| compound | space group | case | functional | DOS within ~0.4 eV of EF [states/eV per atom] |
|---|---|---|---|---|
| Au4In2Sb | No. 11 | neutral vacancy on the indium sublattice (8-fold site), 28-atom simulation cell | hybrid DFT (HSE06) | 0.335 |
| Mg4Au3Ga | No. 123 | neutral vacancy on the gallium sublattice, 32-atom simulation cell | rMS-RPBEl | 0.270 |